Simulation summary

Zn₄CdS₄Se (R3m, no. 160) by PET-OMAD-S (machine-learned potential) → shear modulus (VRH average) 28.46 GPa, VRH Young's modulus 74.98 GPa, elastic constant C11 105.5 GPa, elastic constant C12 52.19 GPa, elastic constant C13 41.53 GPa, elastic constant C33 135.1 GPa
Ca₄Sn₆AlZn intermetallic (P1, no. 1) by PET-OMat-S (machine-learned potential) → shear modulus (VRH average) 13.29 GPa, VRH Young's modulus 35.96 GPa, max. Γ phonon freq. (computed cell) 224.1 cm⁻¹, ΔE_mix vs. Cm Ca₂Sn₃Al and Cm Ca₂Sn₃Zn -0.440 meV per atom, νH 0.353, vL (polycrystal) 3.436 km/s
ScNi₄Ag intermetallic (F4̄3m, no. 216) by PET-OMat-S (machine-learned potential) → shear modulus (VRH average) 74.27 GPa, VRH Young's modulus 191.2 GPa, elastic constant C11 232.3 GPa, elastic constant C12 108.1 GPa, elastic constant C44 83.70 GPa, νH 0.287
Na₆OTe₂ (P3̄m1, no. 164) by PBEsol → shear modulus (VRH average) 16.23 GPa, VRH Young's modulus 40.38 GPa, elastic constant C11 48.86 GPa, elastic constant C12 15.49 GPa, elastic constant C13 16.69 GPa
ordered In₀.₆Ga₀.₄Sb (Cm, no. 8) by PBEsol → shear modulus (VRH average) 23.86 GPa, VRH Young's modulus 60.97 GPa, νH 0.278, empirical Vickers hardness estimate 3.603 GPa, vL (polycrystal) 3.701 km/s, polycrystalline shear wave velocity 2.054 km/s
Sc4Al3N7 (R3m) by PET-OMat-S (machine-learned potential) → shear modulus (VRH average) 145.6 GPa, VRH Young's modulus 355.9 GPa, elastic constant C11 429.7 GPa, elastic constant C12 124.6 GPa, elastic constant C13 84.48 GPa, elastic constant C33 474.8 GPa
LaGd₂Pb₉ intermetallic (P3̄m1, no. 164) by SevenNet-l3i5 (machine-learned potential) → shear modulus (VRH average) 7.41 GPa, VRH Young's modulus 21.07 GPa, max. Γ phonon freq. (computed cell) 100.2 cm⁻¹, ΔE_mix vs. Pm3̄m GdPb₃ and Pm3̄m LaPb₃ -0.240 meV per atom, νH 0.422, vL (polycrystal) 2.271 km/s
Al₂Ga₂P₂BiSb (Pmm2, no. 25) by PET-OMAD-S (machine-learned potential) → shear modulus (VRH average) 28.37 GPa, VRH Young's modulus 73.45 GPa, νH 0.294, vL (polycrystal) 4.456 km/s, polycrystalline shear wave velocity 2.405 km/s, elastic Debye temperature θD 274.1 K